Calculated properties

crystal & functional & d(Ti_ads–Si_surf), shortest [Å] & shortest bond from adsorbate Ti to surface Ti [Å] & Ti–F bond length in the adsorbate [Å] \\
\hline
TiF/C49-TiSi2(021) (Si-terminated, a < c < b) & rev-vdW-DF2 & 2.52 & 2.89 & 1.79 \\